rev-vdW-DF2 predicts that CdClF (R-3m, No. 166) has an average volume per atom of 19.1 Å3/atom.
r2SCAN gives Li2NiN (P-3m1, No. 164) a formation energy per atom of -0.41 eV atom⁻¹.
r2SCAN+U predicts that NaLiNiF6 (P312) has a theoretical bandgap energy of 2.76 eV.
r2SCAN predicts that LuMgNiIn4 (P4/mmm, No. 123) has a r2SCAN resistivity of a square wire of width 8 nm at 300 K of 23.5 μΩ·cm.